First-principles data

PBEsol gives the (010) surface of In2O3 (Pbcn) (11.1 Å film) an ionization potential of 6.46 eV. Measurements on In2O3 (Ia-3) find an ionisation energy of 8.15 eV.

PBEsol predicts that a (001) slab of lead polonide (Fm-3m) (thickness t = 16.4 Å) has an ionization potential of 4.49 eV.

r2SCAN gives the (100) surface of SrO2 (Immm) (6.3 Å film) an ionization potential of 3.14 eV.

GAM predicts that the (001) surface of K2TeSe3 (P21/c) (6.3 Å film) has an ionization potential of 5.07 eV.

TASK predicts that a (100) slab of Al3 Ga2 P3 Sb2 (Imm2) (thickness t = 8.1 Å) has an ionization potential of 5.50 eV.

PBEsol predicts that a (100) slab of Nb1 Pt2 Sc1 Sn2 (Pmn21) (thickness t = 4.4 Å) has an ionization potential of 4.27 eV.

HISS gives the (110) surface of MgSnSb2 (I-42d) (9.2 Å film) an ionization potential of 5.40 eV.

r2SCAN predicts that a (100) slab of As2 Ga1 In2 Sb1 (I-4m2) (thickness t = 4.3 Å) has an ionization potential of 4.91 eV.

MS0 gives a (001) slab of Ba2 O4 V1 (I4/mmm) (thickness t = 13.3 Å) an ionization potential of 1.41 eV.

vdW-DF3-opt2 gives the (010) surface of KTlCdSnTe4 (I222) (16.8 Å film) an ionization potential of 5.66 eV.

HSE06 gives a (11-20) slab of Mg1 S1 Se3 Zn3 (P3m1) (thickness t = 6.0 Å) an ionization potential of 6.63 eV.

r2SCAN predicts that the (100) surface of CaMgBi (I4/mmm) (4.5 Å film) has an ionization potential of 3.61 eV.

HSE06 predicts that the (100) surface of CsMgBi (P4/nmm) (12.5 Å film) has an ionization potential of 3.43 eV.

PBEsol predicts that a (110) slab of Ca1 Sn1 Sr1 (F-43m) (thickness t = 13.6 Å) has an ionization potential of 3.29 eV.

HISS predicts that a (11-20) slab of Ca1 I1 N1 Sr1 (R-3m) (thickness t = 7.7 Å) has an ionization potential of 4.17 eV.

HSE06 predicts that a (11-20) slab of As1 Cs1 Zn1 (P-6m2) (thickness t = 10.6 Å) has an ionization potential of 3.60 eV.

BEEF-vdW predicts that a 2D sheet of Cr1 F6 Ge2 (P-1) (number of layers: 1) has an ionization potential of 4.14 eV.

TASK gives a (010) slab of sodium peroxide (Immm) (thickness t = 9.7 Å) an ionization potential of 3.52 eV.

mTASK gives a (110) slab of Br4 Cl2 Te1 Tl2 (C2/m) (thickness t = 11.9 Å) an ionization potential of 6.64 eV.

N12-SX predicts that the (100) surface of Al2BAs3 (I-4m2) (9.4 Å film) has an ionization potential of 4.92 eV.

PBEsol gives a (100) slab of Al3 In2 P5 (C2) (thickness t = 4.4 Å) an ionization potential of 4.80 eV.

r2SCAN predicts that a (001) slab of Li1 Na1 Te1 (Pnma) (thickness t = 8.3 Å) has an ionization potential of 4.14 eV.

WC gives a (100) slab of Ag1 Lu1 Te2 (P-421m) (thickness t = 13.7 Å) an ionization potential of 5.34 eV.

PBEsol+D3(BJ) predicts that a 2D sheet of S4 Sn1 Te1 (Pmn21) (thickness of 3 layers) has an ionization potential of 5.92 eV.